First-principles data

Si(100)-(2×1) slab fully Cl-capped at the dimers, one Cl per dimer atom, etch step (*O)2(*SiCl)SiCl + Cl(g) → (*O)2SiCl2 + *SiCl• (Cl• breaking the Si-Si dimer bond; O inserted in two of its back bonds), lateral cell area of 1.18 nm² / transition-state theory on HSE06-D3(BJ)//r2SCAN+rVV10 (remark: this method missed its lab check on barriers; a lower path may exist; its electronic state is in doubt; semilocal DFT tends to lower or remove radicals' barriers; without the halogen atom's spin-orbit coupling) / log10 r (r in s⁻¹ per free site) from the gas phase at 1 Torr, 25 °C: -1.1 / log10 r (r in s⁻¹ per free site) from the gas phase at 1 Torr, 250 °C: 1.2 / log10 r (r in s⁻¹ per free site) from the gas phase at 1 Torr, 600 °C: 2.5
α-cristobalite SiO2(101) with 4.9 single silanols per nm², reaction O-WF5* + iPrOH → O-WF4(OiPr)* + HF (co-reactant's ligand exchange; following O-H* + WF6 → O-WF5* + HF; the grafted W is bonded to one O of the surface), 1.63 nm² cell / transition-state theory on r2SCAN+rVV10 (remark: this method missed its lab check on barriers) / log10 of the barrier-crossing rate in s⁻¹ per vacant site from the gas phase at 100 °C and 1 Torr: 0.5 / log10 of the barrier-crossing rate in s⁻¹ per vacant site from the gas phase at 200 °C and 1 Torr: 0.4 / log10 of the barrier-crossing rate in s⁻¹ per vacant site from the gas phase at 300 °C and 1 Torr: 0.4 / log10 of the barrier-crossing rate in s⁻¹ per vacant site from the gas phase at 400 °C and 1 Torr: 0.4 / log10 k for the surface reaction of the adsorbed reactant (k in s⁻¹, 100 °C): 0.7 / log10 k for the surface reaction of the adsorbed reactant (k in s⁻¹, 200 °C): 3.1
H-covered Ge(110) with one adatom bound to each topmost Ge, etch step (*Ge)(*GeH)2GeF + HCl(g) → (*GeH)2GeClF + *GeH (HCl breaking the Ge-Ge back bond), periodic slab with a lateral area of 1.36 nm² / transition-state theory on rev-vdW-DF2//r2SCAN+rVV10 (remark: r2SCAN+rVV10 missed its lab check on barriers) / log₁₀ of the barrier-crossing rate (s⁻¹ per free site) from the gas phase at 25 °C and 1 Torr: -19.4 / log₁₀ of the barrier-crossing rate (s⁻¹ per free site) from the gas phase at 250 °C and 1 Torr: -9.6 / log₁₀ of the barrier-crossing rate (s⁻¹ per free site) from the gas phase at 600 °C and 1 Torr: -4.3 / log₁₀ of the surface reaction rate constant k (s⁻¹) from the adsorbed state at 25 °C: -14.7 / log₁₀ of the surface reaction rate constant k (s⁻¹) from the adsorbed state at 250 °C: -3.1 / log₁₀ of the surface reaction rate constant k (s⁻¹) from the adsorbed state at 600 °C: 3.1